Calculated properties

According to r²SCAN+rVV10, the (101) Hf$_{4}$IrAs surface (#124) (6.3 Å film) (remark: doubtful: the differences between the cells may be largely numerical noise or rounding) has a work function of 3.86 eV.
According to r²SCAN, the (10$\bar{1}$0) ZrFeSb surface (#186) (11.2 Å film) has a work function of 4.21 eV.
According to r²SCAN, the (101) Sc$_{3}$PtNi$_{2}$ surface (#123) (12.0 Å film) has a work function of 3.47 eV.
At the r²SCAN+SOC level, the (101) Mo$_{4}$BSi surface (#124) (5.5 Å film) shows a work function of 4.17 eV.
According to PBEsol, the (0001) Pt$_{8}$Ag surface (#162) (6.8 Å film) has a work function of 5.83 eV.
According to optB88-vdW, the (10$\bar{1}$0) Ca$_{3}$PdIn$_{3}$Ge$_{2}$ surface (#189) (6.3 Å film) has a work function of 3.51 eV.
At the r²SCAN+rVV10 level, the (010) W$_{2}$Mo surface (#63) (13.3 Å film) shows a work function of 4.85 eV.
According to PBEsol, the (010) Ca$_{2}$In surface (#62) (8.0 Å film) has a work function of 3.26 eV.
According to r²SCAN+SOC, the (100) Ba$_{2}$TaAs$_{3}$ surface (#63) (19.2 Å film) has a work function of 2.00 eV.
At the HISS level, the (110) Hf$_{2}$Ru surface (#123) (4.5 Å film) shows a work function of 3.86 eV.
At the PBEsol level, the (10$\bar{1}$0) Ca$_{6}$AuSb$_{2}$ surface (#189) (14.2 Å film) shows a work function of 2.76 eV.
At the PBEsol level, the (111) Fr$_{2}$TaCl$_{6}$ surface (#225) (12.0 Å film) shows a work function of 3.21 eV.
According to PBEsol, the (001) NiAu$_{6}$Cu$_{5}$ surface (#71) (11.9 Å film) has a work function of 4.99 eV.
According to r²SCAN, a (010) film of Sr$_{2}$CuGe$_{2}$ (about 9 Å thick (on the ordered crystal's own axes)) has a work function of 2.85 eV.
At the PBEsol level, the (010) LaCoAl surface (#12) (8.9 Å film) shows a work function of 3.50 eV.
At the HSE06 level, a (10-10) film of FePt$_{2}$ (about 13 Å thick, with Ru for the outermost Fe) (remark: doubtful) shows a work function of 5.15 eV.
At the SG4 level, a sheet of NbW$_{4}$S$_{8}$Se$_{2}$ (#8) (2 layers) shows a work function of 5.49 eV.
According to HSE06, the (100) ordered Ga$_{0.7}$Al$_{0.3}$ surface (#12) (14.8 Å film) has a work function of 4.17 eV.
According to PBEsol, the (110) Ti$_{3}$RuPd$_{4}$ surface (#123) (6.7 Å film) has a work function of 4.58 eV.
According to PBEsol, a (101) film of MgTi$_{2}$Ir$_{2}$ (about 11 Å thick (on the ordered crystal's own axes), with Co for the outermost Ir) has a work function of 3.79 eV.
According to r²SCAN, the (110) Pd$_{4}$Cu surface (#139) (7.7 Å film) has a work function of 5.05 eV.
According to PBEsol, the (10-11) surface of La4Ga2Al (R-3m) (13.3 Å film) has a work function of 2.83 eV.
At the BLYP level, the (101) surface of PuIn (P4/mmm) (10.5 Å film) shows a work function of 3.21 eV.
At the LDA level, the (110) Rb$_{2}$IrO$_{2}$F$_{4}$ surface (#12) (15.5 Å film) shows a work function of 4.04 eV.